Simulation summary

PET-OMat-S (machine-learned potential) predicts that Al₇NAs₆ (space group R3) (remark: without LO-TO splitting) has a top optical phonon of 542 cm⁻¹. PBEsol predicts that TiIrRhIn (space group I4̄m2) has an energy of formation of -0.64 eV per atom. LDA gives NiCuTe (space group F-43m) (at 20 GPa) a volume of 14.0 Å³ per atom. PBEsol gives Li₅CuO₂Te (space group P4/mmm) a lowest optical phonon at the zone centre (negative if imaginary) of 112.2 cm⁻¹, a mean electronic relative permittivity of 4.950 and a long-wavelength refractive index (mean over directions) of 2.225. r2SCAN predicts that LiLa₂AuO₂Se₂ (space group P4̄m2) (+2.4% biaxial strain in the (001) plane, other dimensions held) (remark: without LO-TO splitting) has a top optical phonon of 419 cm⁻¹. PBEsol predicts that MgCN₂ (magnesium cyanamide) (space group R3̄m) has a hole mass (harmonic mean over directions) of 1.171 m_e. r2SCAN gives CuHf2As3 (space group P-4m2) a lowest optical phonon at the zone centre (negative if imaginary) of 60.41 cm⁻¹. optB88-vdW predicts that ordered Ba₀.₈Ca₀.₂Te (space group R3̄m) has a hole mass (harmonic mean over directions) of 0.336 m_e, a shear modulus (Hill average) of 20.35 GPa, a Young's modulus (Hill average) of 51.02 GPa, an elastic constant C11 of 59.04 GPa and an elastic constant C12 of 18.46 GPa. revM11 predicts that Cd₂Pb₂STe₃ (space group P3m1) has a calculated smallest direct gap of 5.849 eV. r2SCAN gives Ga₃AlP₂Sb₂ (space group P3m1) (-1% uniaxial strain along [11-20]) a lattice constant a of 4.090 Å, a lattice constant c of 13.57 Å, a density of 4.606 g/cm³, a mean distance to the nearest neighbour of 2.444 Å, a shortest distance from Sb to its first shell of neighbours of 2.567 Å and a longest distance from Sb to its first shell of neighbours of 2.652 Å. r2SCAN predicts that RbK2YI6 (space group R-3) has a hole mass (harmonic mean over directions) of 1.026 m_e, a highest zone-centre vibration of the computed cell of 156.3 cm⁻¹ and an energy of mixing from Rb3YI6 and K3YI6 in the R-3 structure of 4.020 meV/atom. AM05 gives W₅Mo (space group Cmmm) a volume of 15.4 Å³ per atom. HSE06 gives Ta₃NbAs₄O₄ (space group P1) an energy of formation of -1.32 eV per atom. In experiments on unstrained Si (crystalline silicon, Fd-3m), the smallest direct gap is 3.35 eV (E0' transition). HLE17 predicts that hexagonal diamond silicon (+3% biaxial strain in the (10-10) plane) has a calculated smallest direct gap of 1.600 eV. LDA gives Ti₂Au (space group I4/mcm) a calculated band gap of 0.00 eV. When Pb0.8Sn0.2Te (alloy, Fm-3m) is measured, the band gap is 0.21 eV (300 K, p-type, electrolyte contact, near-surface region, capacitance-voltage extrapolation). MVS predicts that Pb₄SnTe₅ (space group R3̄m) (-3% biaxial strain in the (0001) plane, other dimensions held) has a calculated smallest direct gap of 0.837 eV.